First-principles data

Task: estimate the DFT-r2SCAN result for one excess Cd atom in niobium disilicide in No. 180 (occupying a Si site after displacing its Si atom).
Answer: Cd site moment, m(Cd) 0 μB, defect relaxation volume 26.1 Å3, minimum Cd-Si distance 2.53 Å and minimum Cd-Nb distance 2.72 Å

Q: What does DFT-r2SCAN give for one excess Cd atom in pentatitanium trisilicide in No. 193 (occupying a Si site after displacing its Si atom)?
A: The Cd site moment, m(Cd) is 0 μB, the defect relaxation volume is 21.2 Å3, the minimum Cd-Ti distance is 2.69 Å and the minimum Cd-Si distance is 2.97 Å.